When CaVB4 [#191] is calculated with r2SCAN meta-GGA, the phonon-limited resistivity at 300 K along the best direction in r2SCAN is 17.48 μΩ cm, the ratio of the highest to the lowest resistivity by direction in r2SCAN is 2.59, the phonon-limited resistivity at 77 K by Ziman's formula in r2SCAN is 1.03 μΩ cm, the rise of the phonon-limited resistivity with temperature at 300 K in r2SCAN is 0.499 % per K, the Drude lifetime of the electrons at 300 K in r2SCAN is 12.9 fs and the plasma energy in r2SCAN is 4.15 eV.

We ran r2SCAN meta-GGA on LaCuSi [#187] and found that its phonon-limited resistivity at 300 K along the best direction in r2SCAN is 49.04 μΩ cm, its ratio of the highest to the lowest resistivity by direction in r2SCAN is 3.1, its phonon-limited resistivity at 77 K by Ziman's formula in r2SCAN is 10.48 μΩ cm, its rise of the phonon-limited resistivity with temperature at 300 K in r2SCAN is 0.36 % per K, its Drude lifetime of the electrons at 300 K in r2SCAN is 11.2 fs and its plasma energy in r2SCAN is 2.63 eV.

We ran r2SCAN meta-GGA on Y2NS [#166] and found that its phonon-limited resistivity at 300 K along the best direction in r2SCAN is 29.16 μΩ cm and its product of density and phonon-limited resistivity at 300 K is 165.7 μΩ cm g/cm³.

When LaMgZn2 [#225] is calculated with r2SCAN meta-GGA, the phonon-limited resistivity at 300 K along the best direction in r2SCAN is 18.30 μΩ cm, the ratio of the highest to the lowest resistivity by direction in r2SCAN is 1, the phonon-limited resistivity at 77 K by Ziman's formula in r2SCAN is 3.53 μΩ cm, the rise of the phonon-limited resistivity with temperature at 300 K in r2SCAN is 0.35 % per K, the Drude lifetime of the electrons at 300 K in r2SCAN is 10.4 fs and the plasma energy in r2SCAN is 5.08 eV.